Simulation summary

Formula; Space group; Case; Method; Result
PbSnSe2(100); #129; 8.7 Å thick film; MS0; CBM depth below vacuum 3.6 eV
MgS2(11-20); #166; 9.8 Å thick film; WC; CBM depth below vacuum 3.9 eV
ZrNbW4Cr2N4; #107; -; r2SCAN; cell volume per atom 12 Å3/atom
KCuF3; Pm-3m; neutral F vacancy, 40-atom cell; r2SCAN; "mean outward displacement of first-shell atoms from the defect site -0.078 Å; displacement d_max of the most displaced host atom 0.169 Å"